We ran DFT (r2SCAN) on MnFe4Al8 (space group I-42m) and found that its net moment is 0.0 μB/atom.

We ran r2SCAN+rVV10 on ClIPb (space group Amm2, No. 38) and found that its net moment is 0.0 μB/atom.

We ran DFT (PBE) on C2TaW (space group R-3m, No. 166) and found that its energy of formation is -0.2 eV/atom.

When CoSiY (space group P4/nmm, No. 129) is calculated with DFT (r2SCAN), the density is 5.62 g/cm³ and the states at Fermi level is 0.46 per eV per atom.

We ran DFT (r2SCAN) on spinel NiRh2S4 and found that its volume is 16 Å³/atom.

We ran DFT (r2SCAN) on AlCa2Ga3 (space group P3m1, No. 156) and found that its energy of formation is -0.5 eV/atom.

We ran DFT (r2SCAN) on B2BeNa2O5 (space group Fdd2, No. 43) and found that its density is 2.30 g/cm³ and its cohesive energy is 5.76 eV/atom.

We ran DFT (PBE) on MgNbSn (space group P4/nmm) and found that its energy of formation is -0.2 eV/atom.

When N4OTi5 (space group I4/mmm, No. 139) is calculated with DFT (PBE), the energy of formation is -1.8 eV/atom.

When Co3Hf2Mn (space group R-3m, No. 166) is calculated with DFT (PBE), the net moment is 0.6 μB/atom.

When r-Al2Ti is calculated with the RPA on formation and cohesion (on PBEsol's orbitals), the cohesive energy by the RPA is 4.02 eV per atom.

When LaThPS3 (space group P21/m) is calculated with hybrid DFT (HSE06), the calculated band gap is 0.7 eV.

When BiCaNO4 (space group Cm, No. 8) is calculated with hybrid DFT (HSE06), the calculated least direct gap is 3.90 eV, the density is 5.16 g/cm³ and the energy above competing phases is 67 meV/atom.

We ran DFT (r2SCAN) on Ba2F6Mg (space group P63mc, No. 186) and found that its energy of formation is -4.0 eV/atom.

We ran DFT (r2SCAN) on Mg5Pd8Tm3 (space group Pm-3m, No. 221) and found that its energy of formation is -0.8 eV/atom.

We ran DFT (r2SCAN) on Ba2Mn4GeP3 (space group P4/mmm) and found that its energy of formation is -0.9 eV/atom.

When Li2O3V (space group C2/m, No. 12) is calculated with DFT (r2SCAN), the density is 3.68 g/cm³, the energy above competing phases is 45 meV/atom and the cohesive energy is 5.24 eV/atom.

When As2BK3 (space group C2/c, No. 15) is calculated with DFT (PBE), the energy of formation is -0.4 eV/atom.

We ran r2SCAN+U on Sr2CrO3 (space group Cmcm) and found that its net moment is 0.0 μB/atom.

We ran r2SCAN+rVV10 on CrI6Mg2 (space group C2/m, No. 12) and found that its energy of formation is -1.0 eV/atom.

We ran r2SCAN+rVV10 on CO2Zr2 (space group P-3m1, No. 164) and found that its net moment is 0.0 μB/atom.

When Cs2PbO2 (space group P-1) is calculated with r2SCAN+rVV10, the volume is 28 Å³/atom.

We ran hybrid DFT (HSE06) on K4Na2O3 (space group C2/m) and found that its calculated band gap is 2.8 eV.

We ran hybrid DFT (HSE06) on IrPSe (space group R3, No. 146) and found that its calculated band gap is 2.2 eV.